formula; case; method; remark; result
α-quartz SiO2(10-10) with 7.6 vicinal silanols per nm²; "surface O atom (bonded to Si, and to Si of the adsorbate; accepting an H bond from O; 0.2 Å below the adsorbate-free surface's top heavy atom) beside the adsorbed product of the step O-H* + SiMe3(NMe2) → O-SiMe3* + HNMe2, coverage 0.76 per nm²"; r2SCAN on r2SCAN+rVV10 geometries; the product may have lower forms; "Q_Bader of O (ground state) -1.62 e; Bader charge of O with the core hole (hole charge included) -0.93 e"
reaction Mo(N(CH3)2)* + O* → Mo(CH3NCH2)* + OH* on Mo(111); -; rev-vdW-DF2; this method missed its lab check; activation energy Ea (reference: reactants adsorbed separately) 1.06 eV